Simulation summary

crystal, space group, system, method, remark, surface formation energy [J/m^2]
Rb₂K₂CdP₂(11-20) slab, "R-3m, rhombohedral", 5.8 Å thick film, SG4, doubtful: it includes the strain energy of another functional's geometry, 0.18
Ba2AuN, R3m, "(11-20) surface, 6.0 Å film", r²SCAN+D4, -, 0.58
La₂ScInO₆(010) slab, "P2₁/c, monoclinic", 11.3 Å thick film, DFT-LDA, doubtful: it includes the strain energy of another functional's geometry, 1.39
Sr₂Ni₂As₂N(010) slab, "C2/m, monoclinic", 7.9 Å thick film, PET-OMat-S (machine-learned potential), -, 0.86
MoGe2, P6222, "(0001) surface, 9.0 Å film", MACE-MPA-0 (machine-learned potential), -, 1.12
Sc₆Ru₅Sn(001) slab, "Immm, orthorhombic", 6.8 Å thick film, DFT (r2SCAN), -, 2.24
Ta2Mn, I4/mmm, "(001) surface, 14.5 Å film", MS-B86bl, doubtful: it includes the strain energy of another functional's geometry, 3.21
SrIrNiSb₂(100) slab, "P4/nmm, tetragonal", 11.4 Å thick film, HISS, doubtful: it includes the strain energy of another functional's geometry, 0.90